First-principles data

Calculations on Ti2CrPt2CuAl2 [P-4m2, No. 115] with DFT (r2SCAN) yield a resistivity times mean free path along worst axis of 52.4 ×10⁻¹⁶ Ω m².
Calculations on CdZrF6 [Fm-3m] with GW (G₀W₀@r²SCAN) yield a calculated band gap of 10.18 eV.
With HSE06 + spin-orbit coupling, we obtain for Cd2Sn2SbAs3 [C2, No. 5] an electron mass in the lightest direction of 0.019 m_e, an electron mass in the heaviest direction of 0.025 m_e, an electron density of states mass of 0.016 m_e, an effective density of conduction states at 300 K of 5e+16 per cm³, a hole mass of 0.32 m_e and a hole mass in the lightest direction of 0.20 m_e.
Calculations on LiCrV2O7 [C2, No. 5] with r²SCAN+U yield an energy above hull of 0.0 meV/atom and a density of 3.51 g/cm³.
Calculations on LiCuU2O2Se2 [P-4m2, No. 115] with r²SCAN shifted to the HSE06 gap yield a calculated onset above band gap of 0.11 eV, an onset of direct absorption at 10 per μm of 1.62 eV, a direct absorption at 589 nm of 30 per μm and an efficiency of an ideal solar cell 0.5 μm thick by direct absorption of 29.6 %.
Calculations on Ag2AuZn4 [Cmmm, No. 65] with DFT (r2SCAN) yield a volume of 16.6 Å³/atom.
Calculations on IrCuB [Fdd2, No. 43] with DFT (r2SCAN) yield an interband ε2 (0.5 eV) of 61, an interband ε2 (0.75 eV) of 42, an interband ε2 (1 eV) of 38, an interband ε2 (1.25 eV) of 27, an interband ε2 (1.5 eV) of 20 and an interband ε2 (2 eV) of 18.
With DFT (r2SCAN), we obtain for BiSnF7 [P2_1/c, No. 14] a bulk modulus of 43 GPa.